First-principles data

Q: What does HSE06 on r2SCAN geometries give for an In atom (bonded to 6 O at 2.12 to 2.41 Å) in amorphous In2O3 (defect-free, quenched sample 6) (remark: such values missed their lab check, which had only other elements; a learned potential made the glass)?
A: The ¹¹⁵In NMR quadrupolar coupling parameter C_Q is 144 MHz.

Task: estimate the HSE06 on r2SCAN geometries result for an In atom (neighbours O at 2.01, 2.05, 2.05 and 2.14 Å; nearest metal Ga at 3.25 Å; 2.36 Å from the defect) at an O vacancy (charge +2; the missing O was bonded to 3 In; nearest metals In at 2.2 Å, In at 2.4 Å, In at 2.7 Å, Ga at 2.8 Å and Zn at 3.3 Å) in a-InGaZnO (In:Ga:Zn = 2:3:1) (remark: such values missed their lab check, which had only other elements; a learned potential made the glass).
Answer: ¹¹⁵In NMR quadrupolar coupling parameter C_Q 315 MHz and electric field gradient asymmetry parameter 0.41

Task: estimate the HSE06 on r2SCAN geometries result for an In atom (bonded to 6 O; 3.88 Å from the defect) at interstitial H (charge +1; as a hydroxyl; nearest metals Zn at 2.4 Å, In at 2.7 Å, In at 2.8 Å, In at 3.0 Å and In at 3.5 Å) in amorphous In-Zn mixed oxide with a molar In-to-Zn ratio of 5:1 (remark: such values missed their lab check, which had only other elements; a learned potential made the glass).
Answer: ¹¹⁵In NMR quadrupolar coupling parameter C_Q 125 MHz

Q: What does LAK on r2SCAN geometries give for an In atom (neighbours O at 2.19, 2.21, 2.21, 2.22 and 2.23 Å; H at 1.78 Å; nearest metal In at 3.11 Å; 1.78 Å from the defect) at an O vacancy with one H 3.6 Å away (charge -1; as H on metal; the missing O was bonded to 3 In and 1 Ga; the metals nearest to the vacant site are Ga at 1.3 Å, In at 1.7 Å, In at 2.6 Å, In at 2.6 Å and In at 3.7 Å) in amorphous In-Ga oxide (In:Ga = 3:1) (remark: such values missed their lab check, which had only other elements; a learned potential made the glass; metals trap two of the electrons, and in HSE06 such forms are almost never as stable as charge +1)?
A: The ¹¹⁵In NMR quadrupolar coupling parameter C_Q is -265 MHz and the electric field gradient asymmetry parameter is 0.34.